Q: What does r2SCAN ΔSCF on r2SCAN+rVV10 geometries give for a C atom (bonded to 3 H and N; one of 8 alike) of intact adsorbed Ta(NMe2)5 on bare C54-TiSi2(001) (coverage 0.64 per nm²) (remark: not checked against measurements; the thin slab distorts; the surface is metastable, as it has a lower form; at best metastable, as a reacted form is lower)?
A: The initial-state part of the C 1s shift (relative to C bonded to 3 H and N in gaseous Ta(NMe2)5, after adding the adsorbate-free surface's work function) is 0.84 eV.

Task: estimate the r2SCAN ΔSCF on r2SCAN+rVV10 geometries result for a C atom (in C5H7O2; bonded to O and 2 C; one of 2 alike) of reacted acetylacetone (enol) (split into C5H7O2 (on Hf) and H (on N)) on aminated m-HfO2(001) with 3.8 bridging NH2/nm² and 3.8 bridging OH/nm² (coverage = 0.95/nm2) (remark: not checked against measurements; the surface is metastable, as it has a lower form; other products may be lower).
Answer: initial-state part of the C 1s shift (relative to C bonded to O and 2 C in gaseous Hacac, C-O 1.25 Å, C-C 1.43 to 1.50 Å) 0.62 eV

Task: estimate the r2SCAN ΔSCF on r2SCAN+rVV10 geometries result for a C atom (bonded to 2 H and 2 C) of intact adsorbed Si(nPr)(OMe)3 on bare TiN(100) surface (coverage = 0.56/nm2) (remark: not checked against measurements).
Answer: initial-state part of the C 1s shift (relative to C bonded to 2 H and 2 C in gaseous Si(nPr)(OMe)3, after adding the adsorbate-free surface's work function) 0.30 eV

Q: What does r2SCAN ΔSCF on r2SCAN+rVV10 geometries give for a C atom (bonded to 3 H and N; one of 2 alike) of intact adsorbed SiH3(NMe2) on Al(111) (clean surface) (coverage = 0.91/nm2) (remark: not checked against measurements)?
A: The initial-state part of the C 1s shift (relative to C bonded to 3 H and N in gaseous SiH3(NMe2), after adding the adsorbate-free surface's work function) is 1.36 eV.